Relaxed structures from a DFT study of Rh on Pt's site at the 1/2⟨110⟩ 60° dislocation in Pt (Fm-3m)

They can include metastable forms and reference structures, such as a clean host or a free molecule. Learned potentials proposed many of the starting structures, and made any amorphous part.

The defect in the dipole's cell (Pt629Rh), relaxed in PBEsol with the first 423 atoms held:
630
Lattice="42.2779 0 -0.6929 1.1936 27.1104 0.6847 0 0 8.3149" pbc="T T T"
Pt 19.886 1.14 -0.294
Pt 26.504 3.087 -0.287
Pt 40.86 10.074 -0.264
Pt 42.398 12.442 -0.335
Pt 14.929 1.365 -0.198
Pt 28.166 5.28 -0.194
Pt 23.306 5.441 -0.23
Pt 25.012 7.633 -0.173
Pt 39.349 7.726 -0.17
Pt 31.406 2.979 -0.138
Pt 41.211 3.319 -0.053
Pt 33.006 5.25 -0.098
Pt 37.839 5.403 -0.083
Pt 29.799 7.508 -0.136
Pt 34.577 7.553 -0.115
Pt 39.685 1.034 0.012
Pt 36.293 3.096 -0.031
Pt 6.497 8.136 0.16
Pt 19.104 19.406 0.208
Pt 3.283 10.302 0.276
Pt 1.832 7.935 0.397
Pt 19.376 26.111 0.375
Pt 3.902 3.552 0.641
Pt 0.425 5.613 0.55
Pt 2.385 1.282 0.67
Pt 5.384 5.79 0.67
Pt 7.409 1.505 0.841
Pt 42.799 23.824 0.782
Pt 22.359 1.022 1.047
Pt 17.409 1.259 1.143
Pt 24.053 3.176 1.091
Pt 40.049 12.33 1.115
Pt 41.607 14.702 1.062
Pt 12.444 1.446 1.191
Pt 28.954 3.017 1.151
Pt 19.124 3.394 1.151
Pt 9.064 3.68 1.159
Pt 30.59 5.237 1.244
Pt 25.738 5.352 1.16
Pt 20.866 5.542 1.173
Pt 15.929 5.752 1.247
Pt 27.405 7.556 1.227
Pt 22.625 7.728 1.214
Pt 41.734 7.829 1.162
Pt 38.498 9.97 1.181
Pt 33.849 3.011 1.324
Pt 14.135 3.605 1.255
Pt 35.419 5.313 1.308
Pt 40.266 5.507 1.277
Pt 10.762 5.854 1.346
Pt 32.19 7.507 1.269
Pt 36.963 7.631 1.253
Pt 17.899 7.949 1.26
Pt 13.284 8.148 1.343
Pt 19.616 10.17 1.302
Pt 37.2 0.908 1.405
Pt 42.171 1.156 1.377
Pt 38.747 3.204 1.353
Pt 8.763 8.133 1.436
Pt 14.958 10.408 1.369
Pt 21.236 12.392 1.36
Pt 16.558 12.638 1.411
Pt 2.049 26.11 1.411
Pt 7.009 26.345 1.436
Pt 10.299 10.499 1.458
Pt 11.866 12.784 1.473
Pt 18.149 14.861 1.467
Pt 13.451 15.044 1.499
Pt 8.742 15.061 1.545
Pt 19.773 17.083 1.526
Pt 15.062 17.283 1.539
Pt 10.327 17.362 1.539
Pt 7.154 19.589 1.536
Pt 3.893 21.74 1.505
Pt 8.726 21.892 1.52
Pt 5.439 24.047 1.453
Pt 5.625 10.413 1.583
Pt 7.17 12.741 1.56
Pt 4.032 14.919 1.631
Pt 5.595 17.263 1.58
Pt 2.381 19.417 1.591
Pt 16.719 19.502 1.596
Pt 11.931 19.631 1.558
Pt 13.566 21.857 1.617
Pt 10.327 24.161 1.561
Pt 4.186 8.041 1.68
Pt 0.937 10.184 1.742
Pt 2.468 12.557 1.679
Pt 0.869 17.07 1.684
Pt 18.426 21.693 1.653
Pt 20.14 23.853 1.695
Pt 15.229 24.049 1.711
Pt 21.849 25.993 1.715
Pt 11.971 26.372 1.709
Pt 16.908 26.219 1.792
Pt 2.878 5.714 1.933
Pt 1.406 3.435 2.005
Pt 4.893 1.414 2.082
Pt 41.839 25.987 2.124
Pt 6.46 3.672 2.175
Pt 42.273 19.314 2.337
Pt 42.398 12.442 2.437
Pt 19.886 1.14 2.478
Pt 9.943 1.492 2.474
Pt 26.504 3.087 2.484
Pt 21.594 3.28 2.498
Pt 23.306 5.441 2.541
Pt 40.859 10.074 2.507
Pt 14.929 1.365 2.573
Pt 31.406 2.979 2.634
Pt 16.637 3.508 2.587
Pt 28.166 5.28 2.577
Pt 18.411 5.65 2.59
Pt 8.079 5.824 2.644
Pt 29.799 7.508 2.636
Pt 25.012 7.633 2.599
Pt 39.349 7.726 2.602
Pt 20.252 7.835 2.617
Pt 36.293 3.096 2.741
Pt 41.211 3.319 2.719
Pt 11.615 3.668 2.662
Pt 33.006 5.25 2.674
Pt 37.839 5.403 2.688
Pt 13.394 5.828 2.683
Pt 34.577 7.553 2.657
Pt 15.576 8.061 2.684
Pt 21.955 10.049 2.667
Pt 17.285 10.295 2.717
Pt 39.685 1.034 2.783
Pt 11.017 8.177 2.773
Pt 12.629 10.482 2.798
Pt 18.898 12.518 2.77
Pt 14.214 12.732 2.826
Pt 2.986 23.939 2.84
Pt 4.534 26.236 2.789
Pt 6.497 8.136 2.932
Pt 7.97 10.47 2.898
Pt 9.519 12.784 2.899
Pt 15.803 14.967 2.87
Pt 11.096 15.078 2.904
Pt 17.423 17.193 2.923
Pt 7.96 17.331 2.938
Pt 12.695 17.344 2.923
Pt 4.767 19.512 2.939
Pt 9.541 19.634 2.925
Pt 1.466 21.637 2.916
Pt 6.312 21.83 2.886
Pt 11.142 21.902 2.95
Pt 7.883 24.131 2.87
Pt 9.486 26.403 2.935
Pt 3.283 10.302 3.048
Pt 4.817 12.664 3.001
Pt 6.387 15.004 2.968
Pt 3.231 17.173 3.01
Pt 19.104 19.406 2.98
Pt 14.325 19.58 2.967
Pt 15.994 21.783 3.035
Pt 12.779 24.121 3.044
Pt 1.679 14.814 3.077
Pt 17.681 23.958 3.103
Pt 19.376 26.111 3.147
Pt 1.832 7.935 3.169
Pt 14.443 26.308 3.173
Pt 0.425 5.613 3.322
Pt 2.385 1.282 3.441
Pt 3.902 3.552 3.412
Pt 5.385 5.79 3.442
Pt 7.409 1.505 3.613
Pt 42.799 23.824 3.553
Pt 22.359 1.022 3.818
Pt 41.607 14.702 3.833
Pt 17.409 1.259 3.915
Pt 28.954 3.017 3.923
Pt 24.053 3.176 3.863
Pt 19.124 3.394 3.923
Pt 9.064 3.68 3.931
Pt 25.738 5.352 3.931
Pt 20.866 5.543 3.944
Pt 41.734 7.829 3.933
Pt 40.049 12.33 3.886
Pt 12.444 1.446 3.963
Pt 14.135 3.605 4.027
Pt 30.59 5.237 4.016
Pt 40.266 5.507 4.048
Pt 15.929 5.752 4.018
Pt 32.19 7.507 4.04
Pt 27.405 7.556 3.998
Pt 36.963 7.631 4.025
Pt 22.625 7.728 3.986
Pt 17.9 7.949 4.032
Pt 38.498 9.97 3.953
Pt 42.171 1.156 4.149
Pt 33.849 3.011 4.096
Pt 38.747 3.204 4.125
Pt 35.419 5.313 4.079
Pt 10.763 5.854 4.118
Pt 13.284 8.148 4.114
Pt 19.616 10.17 4.074
Pt 14.958 10.408 4.14
Pt 21.236 12.392 4.132
Pt 37.2 0.908 4.177
Pt 8.763 8.133 4.208
Pt 10.299 10.499 4.23
Pt 16.558 12.638 4.183
Pt 11.866 12.784 4.245
Pt 18.149 14.861 4.239
Pt 5.439 24.047 4.225
Pt 2.049 26.11 4.182
Pt 7.009 26.345 4.208
Pt 7.17 12.741 4.331
Pt 13.451 15.044 4.271
Pt 8.742 15.061 4.316
Pt 19.773 17.083 4.298
Pt 15.062 17.283 4.311
Pt 10.327 17.362 4.311
Pt 7.153 19.589 4.308
Pt 11.931 19.631 4.33
Pt 3.893 21.74 4.277
Pt 8.726 21.892 4.292
Pt 10.327 24.161 4.332
Pt 5.625 10.413 4.355
Pt 2.468 12.557 4.45
Pt 4.032 14.919 4.403
Pt 5.595 17.263 4.352
Pt 2.381 19.417 4.362
Pt 16.719 19.502 4.367
Pt 18.426 21.693 4.425
Pt 13.566 21.857 4.389
Pt 4.186 8.041 4.452
Pt 0.937 10.184 4.514
Pt 0.869 17.07 4.456
Pt 20.14 23.853 4.467
Pt 15.229 24.049 4.482
Pt 21.849 25.992 4.487
Pt 11.971 26.372 4.48
Pt 16.908 26.219 4.564
Pt 2.878 5.714 4.705
Pt 1.406 3.435 4.777
Pt 4.894 1.414 4.854
Pt 6.46 3.672 4.947
Pt 41.839 25.987 4.895
Pt 42.273 19.314 5.109
Pt 19.886 1.14 5.25
Pt 9.943 1.492 5.246
Pt 42.398 12.442 5.208
Pt 14.929 1.365 5.345
Pt 26.504 3.087 5.256
Pt 21.594 3.28 5.27
Pt 28.166 5.28 5.349
Pt 23.306 5.441 5.313
Pt 40.859 10.074 5.279
Pt 31.406 2.979 5.406
Pt 16.638 3.508 5.359
Pt 11.615 3.668 5.433
Pt 33.006 5.25 5.445
Pt 18.412 5.65 5.362
Pt 8.079 5.824 5.416
Pt 29.799 7.508 5.408
Pt 25.012 7.633 5.37
Pt 34.577 7.553 5.428
Pt 39.349 7.726 5.373
Pt 20.252 7.835 5.389
Pt 21.955 10.049 5.439
Pt 36.293 3.096 5.513
Pt 41.211 3.319 5.491
Pt 37.839 5.403 5.46
Pt 13.394 5.828 5.455
Pt 15.576 8.061 5.456
Pt 11.017 8.177 5.545
Pt 17.285 10.295 5.489
Pt 18.898 12.518 5.542
Pt 39.685 1.034 5.555
Pt 12.629 10.482 5.569
Pt 14.214 12.732 5.597
Pt 15.803 14.967 5.641
Pt 2.986 23.939 5.612
Pt 7.883 24.131 5.642
Pt 4.534 26.236 5.56
Pt 6.497 8.136 5.703
Pt 7.97 10.47 5.67
Pt 9.519 12.784 5.67
Pt 6.387 15.004 5.739
Pt 11.096 15.078 5.675
Pt 17.423 17.193 5.695
Pt 7.96 17.331 5.71
Pt 12.695 17.344 5.695
Pt 4.767 19.512 5.711
Pt 9.541 19.634 5.697
Pt 14.325 19.58 5.739
Pt 1.465 21.637 5.688
Pt 6.312 21.83 5.658
Pt 11.142 21.902 5.722
Pt 9.486 26.403 5.706
Pt 3.283 10.302 5.819
Pt 4.817 12.664 5.772
Pt 1.679 14.814 5.848
Pt 3.231 17.173 5.782
Pt 19.104 19.406 5.751
Pt 15.994 21.783 5.807
Pt 12.779 24.121 5.815
Pt 1.832 7.935 5.94
Pt 17.68 23.958 5.875
Pt 19.376 26.111 5.919
Pt 14.443 26.308 5.944
Pt 0.425 5.613 6.093
Pt 2.385 1.282 6.213
Pt 3.902 3.552 6.184
Pt 5.385 5.79 6.213
Pt 42.799 23.824 6.325
Pt 7.409 1.505 6.384
Pt 22.359 1.022 6.59
Pt 24.053 3.176 6.634
Pt 41.607 14.702 6.605
Pt 17.409 1.259 6.687
Pt 12.444 1.446 6.735
Pt 28.954 3.017 6.695
Pt 19.124 3.394 6.695
Pt 9.064 3.68 6.702
Pt 25.738 5.352 6.703
Pt 20.866 5.543 6.716
Pt 41.734 7.829 6.705
Pt 38.498 9.97 6.725
Pt 40.049 12.33 6.658
Pt 14.135 3.605 6.798
Pt 30.59 5.237 6.788
Pt 40.266 5.507 6.82
Pt 15.929 5.752 6.79
Pt 32.19 7.507 6.812
Pt 27.405 7.556 6.77
Pt 36.963 7.631 6.797
Pt 22.625 7.728 6.758
Pt 17.9 7.949 6.803
Pt 19.616 10.17 6.846
Pt 37.2 0.908 6.948
Pt 42.171 1.156 6.921
Pt 33.849 3.011 6.867
Pt 38.747 3.204 6.897
Pt 35.419 5.313 6.851
Pt 10.762 5.854 6.889
Pt 13.284 8.148 6.886
Pt 14.958 10.408 6.912
Pt 21.236 12.392 6.904
Pt 8.763 8.133 6.98
Pt 10.299 10.499 7.002
Pt 16.558 12.638 6.954
Pt 11.866 12.784 7.017
Pt 18.149 14.861 7.011
Pt 13.451 15.044 7.042
Pt 3.893 21.74 7.048
Pt 5.439 24.047 6.996
Pt 2.049 26.11 6.954
Pt 7.009 26.345 6.979
Pt 5.625 10.413 7.126
Pt 7.17 12.741 7.103
Pt 8.742 15.061 7.088
Pt 19.773 17.083 7.07
Pt 5.595 17.263 7.123
Pt 15.062 17.283 7.083
Pt 10.327 17.362 7.083
Pt 2.381 19.417 7.134
Pt 16.719 19.502 7.139
Pt 7.153 19.589 7.08
Pt 11.931 19.631 7.101
Pt 8.726 21.892 7.063
Pt 10.327 24.161 7.104
Pt 4.186 8.041 7.224
Pt 2.468 12.557 7.222
Pt 4.032 14.919 7.174
Pt 0.869 17.07 7.227
Pt 18.426 21.693 7.196
Pt 13.566 21.857 7.16
Pt 20.14 23.853 7.239
Pt 0.937 10.184 7.286
Pt 15.229 24.049 7.254
Pt 21.849 25.992 7.259
Pt 16.908 26.219 7.336
Pt 11.971 26.372 7.252
Pt 1.406 3.435 7.549
Pt 2.878 5.714 7.477
Pt 4.893 1.414 7.625
Pt 6.46 3.672 7.718
Pt 41.839 25.987 7.667
Pt 42.273 19.314 7.88
Pt 9.943 1.492 8.018
Pt 21.594 3.28 8.042
Pt 16.637 3.508 8.131
Pt 18.411 5.65 8.134
Pt 11.615 3.668 8.205
Pt 8.079 5.824 8.187
Pt 13.393 5.828 8.227
Pt 20.252 7.835 8.16
Pt 15.576 8.061 8.227
Pt 21.955 10.049 8.211
Pt 11.017 8.177 8.317
Pt 17.285 10.295 8.261
Pt 12.629 10.482 8.341
Pt 18.898 12.518 8.314
Pt 4.533 26.236 8.332
Pt 7.97 10.47 8.442
Pt 14.214 12.732 8.369
Pt 9.519 12.784 8.442
Pt 15.803 14.967 8.413
Pt 11.096 15.078 8.447
Pt 6.312 21.83 8.429
Pt 2.986 23.939 8.384
Pt 7.883 24.131 8.414
Pt 4.817 12.664 8.544
Pt 6.387 15.004 8.511
Pt 17.423 17.193 8.467
Pt 7.96 17.331 8.482
Pt 12.695 17.344 8.467
Pt 4.767 19.512 8.483
Pt 9.541 19.634 8.468
Pt 14.325 19.58 8.511
Pt 1.465 21.637 8.46
Pt 11.142 21.902 8.493
Pt 9.485 26.403 8.478
Pt 1.679 14.814 8.62
Pt 3.231 17.173 8.554
Pt 15.994 21.783 8.578
Pt 17.68 23.958 8.647
Pt 12.779 24.121 8.587
Pt 14.443 26.308 8.716
Pt 24.827 0.915 -0.368
Pt 29.763 0.764 -0.281
Pt 39.259 14.588 -0.258
Pt 36.133 9.88 -0.159
Pt 37.696 12.225 -0.21
Pt 31.402 9.78 -0.117
Pt 26.667 9.854 -0.117
Pt 28.278 12.097 -0.076
Pt 32.985 12.083 -0.121
Pt 34.557 14.404 -0.136
Pt 34.723 0.797 -0.012
Pt 23.578 12.272 -0.045
Pt 29.862 14.362 -0.049
Pt 25.17 14.497 0.012
Pt 31.428 16.655 -0.039
Pt 32.939 19.01 -0.023
Pt 20.491 14.74 0.061
Pt 26.768 16.73 0.057
Pt 22.111 16.963 0.121
Pt 28.447 18.99 0.071
Pt 30.984 21.255 0.06
Pt 23.828 19.184 0.165
Pt 25.809 21.383 0.177
Pt 27.604 23.528 0.168
Pt 29.294 25.685 0.237
Pt 20.867 21.591 0.25
Pt 32.668 23.454 0.275
Pt 22.612 23.739 0.271
Pt 24.327 25.875 0.279
Pt 34.323 25.635 0.589
Pt 36.35 21.348 0.769
Pt 37.831 23.591 0.786
Pt 39.347 25.862 0.753
Pt 41.306 21.53 0.872
Pt 27.292 0.826 1.026
Pt 39.895 19.208 1.021
Pt 38.442 16.843 1.144
Pt 35.34 12.14 1.226
Pt 36.909 14.481 1.193
Pt 32.247 0.737 1.263
Pt 29.034 9.794 1.271
Pt 33.768 9.811 1.255
Pt 24.306 9.941 1.271
Pt 30.632 12.064 1.291
Pt 25.926 12.168 1.325
Pt 32.207 14.362 1.296
Pt 33.754 16.675 1.297
Pt 35.217 19.006 1.26
Pt 27.514 14.404 1.37
Pt 22.829 14.614 1.424
Pt 29.096 16.656 1.398
Pt 30.703 18.955 1.406
Pt 24.441 16.839 1.478
Pt 26.151 19.073 1.512
Pt 28.342 21.303 1.51
Pt 30.122 23.457 1.535
Pt 21.475 19.298 1.578
Pt 33.66 21.314 1.569
Pt 23.321 21.484 1.605
Pt 25.099 23.625 1.608
Pt 26.808 25.768 1.623
Pt 31.789 25.642 1.728
Pt 35.274 23.469 2.031
Pt 36.839 25.729 2.115
Pt 40.325 23.708 2.189
Pt 38.854 21.428 2.265
Pt 24.827 0.915 2.403
Pt 40.79 16.96 2.448
Pt 29.762 0.764 2.49
Pt 39.259 14.588 2.513
Pt 37.537 19.102 2.507
Pt 36.133 9.88 2.613
Pt 37.696 12.225 2.561
Pt 34.555 14.403 2.635
Pt 36.099 16.733 2.61
Pt 31.402 9.779 2.655
Pt 26.667 9.853 2.655
Pt 28.278 12.094 2.696
Pt 32.986 12.081 2.65
Pt 23.578 12.271 2.727
Pt 29.861 14.356 2.723
Pt 31.424 16.644 2.739
Pt 34.723 0.797 2.76
Pt 25.169 14.496 2.784
Pt 20.49 14.74 2.833
Pt 26.767 16.727 2.828
Pt 32.948 19.007 2.763
Pt 30.978 21.271 2.846
Pt 22.111 16.962 2.892
Pt 28.444 18.986 2.852
Pt 23.826 19.184 2.937
Pt 25.804 21.382 2.949
Pt 27.604 23.526 2.94
Pt 20.866 21.591 3.022
Pt 32.669 23.453 3.046
Pt 22.612 23.739 3.043
Pt 29.293 25.686 3.01
Pt 24.327 25.874 3.051
Pt 34.322 25.635 3.36
Pt 36.352 21.348 3.54
Pt 39.347 25.862 3.524
Pt 41.306 21.53 3.644
Pt 37.831 23.591 3.557
Pt 27.292 0.826 3.798
Pt 39.895 19.208 3.793
Pt 38.442 16.843 3.915
Pt 32.247 0.737 4.035
Pt 29.034 9.794 4.043
Pt 33.769 9.811 4.028
Pt 24.306 9.941 4.043
Pt 35.34 12.14 3.998
Pt 36.909 14.48 3.964
Pt 35.219 19.006 4.033
Pt 30.632 12.063 4.063
Pt 25.926 12.168 4.097
Pt 27.514 14.405 4.142
Pt 32.207 14.361 4.07
Pt 33.754 16.676 4.071
Pt 22.829 14.614 4.196
Pt 29.096 16.657 4.172
Pt 30.699 18.959 4.211
Pt 24.441 16.839 4.25
Pt 26.153 19.074 4.284
Pt 28.345 21.304 4.284
Pt 33.667 21.314 4.339
Pt 30.123 23.455 4.311
Pt 21.476 19.299 4.35
Pt 23.323 21.484 4.377
Pt 25.1 23.625 4.379
Pt 26.808 25.768 4.394
Pt 31.789 25.642 4.498
Pt 35.276 23.47 4.802
Pt 36.84 25.729 4.886
Pt 38.854 21.428 5.036
Pt 40.326 23.708 4.961
Pt 24.827 0.915 5.175
Pt 40.79 16.96 5.22
Pt 29.763 0.764 5.262
Pt 37.696 12.225 5.333
Pt 39.259 14.588 5.285
Pt 37.536 19.103 5.279
Pt 31.402 9.779 5.427
Pt 26.667 9.853 5.427
Pt 36.134 9.88 5.385
Pt 32.985 12.083 5.422
Pt 34.556 14.404 5.406
Pt 36.101 16.732 5.381
Pt 34.723 0.797 5.531
Pt 28.278 12.097 5.469
Pt 23.578 12.272 5.499
Pt 29.862 14.361 5.496
Pt 31.426 16.653 5.517
Pt 32.94 19.013 5.546
Pt 25.171 14.498 5.556
Pt 20.49 14.74 5.605
Pt 26.769 16.731 5.6
Pt 28.448 18.993 5.635
Pt 30.997 21.254 5.63
Pt 22.111 16.963 5.664
Pt 23.829 19.185 5.707
Pt 25.812 21.384 5.722
Pt 27.605 23.528 5.712
Pt 20.867 21.592 5.794
Pt 32.672 23.456 5.816
Pt 22.612 23.739 5.815
Pt 29.294 25.685 5.78
Pt 24.327 25.875 5.822
Pt 34.324 25.636 6.132
Pt 36.351 21.349 6.312
Pt 37.831 23.591 6.329
Pt 39.348 25.862 6.296
Pt 41.306 21.53 6.415
Pt 27.293 0.826 6.569
Pt 39.894 19.208 6.565
Pt 36.91 14.481 6.735
Pt 38.442 16.844 6.687
Pt 32.247 0.737 6.806
Pt 29.034 9.795 6.815
Pt 33.768 9.812 6.799
Pt 24.305 9.941 6.814
Pt 30.632 12.065 6.835
Pt 35.34 12.14 6.769
Pt 32.208 14.362 6.841
Pt 33.757 16.675 6.84
Pt 35.221 19.007 6.804
Pt 25.926 12.169 6.869
Pt 27.517 14.413 6.914
Pt 29.103 16.676 6.943
Pt 22.83 14.614 6.967
Pt 24.441 16.839 7.022
Rh 30.697 18.94 6.965
Pt 26.15 19.074 7.056
Pt 21.476 19.299 7.121
Pt 28.362 21.309 7.054
Pt 33.66 21.317 7.112
Pt 23.325 21.484 7.148
Pt 30.13 23.461 7.08
Pt 25.1 23.627 7.151
Pt 26.809 25.769 7.166
Pt 31.792 25.644 7.271
Pt 35.275 23.47 7.574
Pt 40.326 23.708 7.732
Pt 36.839 25.729 7.658
Pt 38.854 21.428 7.808
Pt 40.79 16.96 7.992
Pt 37.536 19.103 8.052
Pt 36.101 16.733 8.154
